Formula, Space group, Functional, Volume per atom [Å³ per atom]
Ta4MoRuC2N4, No. 8, GGA-PBEsol, 11.2
Ag10Te4SeS, C2, r²SCAN, 25.8
CeFe2P2, I4/mmm, GGA-PBEsol, 14.2
BaSrCdHg3, No. 160, GGA-PBEsol, 27.8
NaLa2TlS4, P2/m, r²SCAN, 27.8
Zr8C3N2, C2/m, PET-OMat-S (machine-learned potential), 15.6
Ru5NiPt2, C2/m, MACE-MPA-0 (machine-learned potential), 14.0
HfZr3Pd4Cu4In4, No. 215, r²SCAN, 17.1